gas-phase reaction Zr(OMe)4(NH3) → Zr(OMe)4 + NH3 | ωB97M-V//PBE0-D3(BJ) (remark: not checked against measurements) | G(products) − G(reactants) at 298 K and 1 bar: 16 kJ/mol | G(products) − G(reactants) at 500 K and 1 bar: -10 kJ/mol | G(products) − G(reactants) at 700 K and 1 bar: -34 kJ/mol
gas-phase reaction Mg(acac)2(NCMe) → Mg(acac)2 + MeCN, NCMe: acetonitrile, acac: acetylacetonato | ωB97M-V//PBE0-D3(BJ) (remark: not checked against measurements) | G(products) − G(reactants) at 298 K and 1 bar: -8 kJ/mol
gas-phase reaction ZnCl2(AsH3) → ZnCl2 + AsH3 | ωB97M-V//PBE0-D3(BJ) (remark: not checked against measurements) | G(products) − G(reactants) at 298 K and 1 bar: -4 kJ/mol | G(products) − G(reactants) at 500 K and 1 bar: -27 kJ/mol
gas-phase reaction AlMeCl2 + H2O → AlMeCl(OH) + HCl | ωB97M-V//PBE0-D3(BJ) (remark: not checked against measurements) | G(products) − G(reactants) at 298 K and 1 bar: 21 kJ/mol | G(products) − G(reactants) at 500 K and 1 bar: 22 kJ/mol | G(products) − G(reactants) at 700 K and 1 bar: 23 kJ/mol